DFT results

bare Cu(111), HfI4 adsorbed on a full inhibitor layer of acetic acid (bound by AcOH → C2H3O2* + ½ H2; 6.7 per nm²), less one molecule per cell,, 1.48 nm² cell, gas at 10 Pa
functional: transition-state theory on rev-vdW-DF2//r²SCAN+rVV10
remark: not checked against measurements; with estimated vibrations
log10 θ_mol,eq (fractional, non-reactive) at 250 °C: -9.3

bare W(110) surface, (cyclopentadienyl)tris(dimethylamido)hafnium adsorbed on a full inhibitor layer of N,N-dimethylaniline (bound by PhNMe2 → C8H10N* + ½ H2; 2.0 per nm²), surface cell area 1.48 nm², p = 10 Pa
functional: transition-state theory on optB88-vdW//r²SCAN+rVV10
remark: not checked against measurements; with estimated vibrations
log10 θ_mol,eq (fractional, non-reactive) at 250 °C: -5.5